DFT results

clean GaN(101̄0), surface Ga atom (bonded to H and 3 N; 0.1 Å above the adsorbate-free surface's top heavy atom) beside reacted GeH4 (split into GeH3 (on N) and H (on Ga)), at a coverage of 1.01/nm² | r2SCAN ΔSCF on r2SCAN+rVV10 geometries (remark: its lab check passed, but had no case like this; other products may be lower) | Ga 2p3/2 relative binding energy (substrate line set to zero): 0.38 eV | initial-state part of BE(Ga 2p3/2) − BE(substrate Ga 2p3/2): 0.22 eV | final-state contribution to the Ga 2p3/2 core-level shift relative to the substrate peak: 0.16 eV
pristine (010) facet of β-phase Ga₂O₃, surface Ga atom (bonded to 4 O; level with the adsorbate-free surface's top heavy atom; one of 2 alike) beside intact adsorbed HCOOH, at a coverage of 0.73/nm² | HSE06 ΔSCF on r2SCAN+rVV10 geometries (remark: its lab check passed, but had no case like this; the surface is metastable, as it has a lower form; at best metastable, as a reacted form is lower; a bond of the surface opens) | Ga 2p3/2 relative binding energy (substrate line set to zero): 0.06 eV
clean GaAs(110), surface Ga atom (bonded to 3 As, and to O of the adsorbate; 0.5 Å below the adsorbate-free surface's top heavy atom) beside reacted H2O2 (split into H2O (on Ga) and O (on As and Ga)), at a coverage of 0.74/nm² | PBEsol ΔSCF on r2SCAN+rVV10 geometries (remark: its lab check passed, but had no case like this; other products may be lower) | Ga 2p3/2 relative binding energy (substrate line set to zero): 0.09 eV